Calculated properties

Calculations on the reaction Si$_3$H$_8$* + I* → SiH$_3$SiH$_2$SiH$_2$* + HI* on Si-terminated NbSi$_2$(10-12) precovered with 5.2 I per nm² (1.53 nm² of surface per periodic cell) with harmonic transition-state theory on r2SCAN+rVV10//rev-vdW-DF2 (remark: the same calculation in rev-vdW-DF2 missed its lab check on clean surfaces' barriers; an adsorbed state may be short-lived; the barrier may be too high, as the path starts above the reactants' lowest state; the surface itself rearranges) yield a log10 of the forward reaction rate per site in s⁻¹ at unit coverages and 200 °C of -8.6, a log10 of the forward reaction rate per site in s⁻¹ at unit coverages and 300 °C of -5.0 and a log10 of the forward reaction rate per site in s⁻¹ at unit coverages and 400 °C of -2.5.
With DFT-LDA, we obtain for a parallel GaSe bilayer in AbbA AbbA stacking (P = 8 GPa along the layer normal, ABC notation starting at the bottom, uppercase for anion sites) (remark: not checked against measurements) a ΔE (ΔH) relative to AbbA BccB stacking of 462.42 meV per unit cell and an interlayer separation measured between the facing planes of atoms of 3.172 angstrom.
With HSE06 at r2SCAN's lattice, we obtain for the $\mathrm{H_{i}}$-$\mathrm{Ti_{Hf}}$ complex in monoclinic HfO$_2$ (P2$_1$/c) (charge 0, C1 symmetry, local vibrational mode: the highest of 3, mainly a stretch of O-H) (remark: rough, as the stretch pulls hard on its neighbours) a harmonic vibrational frequency of 3418 cm⁻¹.
With HSE, we obtain for the point defect $\mathrm{Ru_{i}}$ in WO$_3$ (P2$_1$/c) (remark: a lower state may be missing; a further charge may be stable; this method missed its lab check) an upper limit of the stable charge-state range of 6 e and a lowest thermodynamically stable charge state of 0.00 e.
Calculations on Ti on W's site in free-standing monolayer WSe2 (2H) under 2% biaxial compression with HSE (remark: such sites, shapes and spins missed their lab check) yield an atomic charge of Ti by Bader partitioning, total charge -1 of 1.57 e, a net spin polarization N_↑ − N_↓ in the -2 charge state of 0.0 μB, a shortest Ti–Se interatomic distance at charge -2 of 2.51 angstrom and an atomic charge of Ti by Bader partitioning, total charge -2 of 1.56 e.
Calculations on the gas-phase reaction of Ir(hfac)(CO)$_2$ with SiH$_2$Cl$_2$ to give IrH(SiHCl$_2$)(hfac)(CO)$_2$ (hfac: hexafluoroacetylacetonate) with ωB97M-V//ωB97X-D3(BJ) yield an Eckart tunneling correction factor for the highest transition state at 100 °C of 1, an Eckart tunneling correction factor for the highest transition state at 200 °C of 1, an Eckart tunneling correction factor for the highest transition state at 300 °C of 1 and an Eckart tunneling correction factor for the highest transition state at 400 °C of 1.
Calculations on an ordered monolayer of the carboxylic acid C12H24O2 (R-COOH → RCOO* + ½ H2, R = undecyl) on unmodified silver (111) (coverage 4.63 molecules nm⁻², 1 per surface cell) with r2SCAN+rVV10 on rev-vdW-DF2 geometries (remark: this kind of calculation missed its lab check; such changes were mostly too negative) yield a work function shift relative to the uncoated surface of -0.44 eV.
With RPBE//rev-vdW-DF2, we obtain for the reaction MoO$_2$Br$_2$* → MoO$_2$Br* + Br* on Si-terminated tetragonal MoSi$_2$(112) precovered with 4.0 N(CH$_3$)$_2$ per nm² (1.24 nm² of surface per periodic cell) (remark: the surface itself rearranges; the saddle has no imaginary mode on a rigid slab; the reactant is unbound in this method, so this means little) an E$_{TS}$ − E$_{IS}$, with the adsorbed reactant as initial state of 0.29 eV.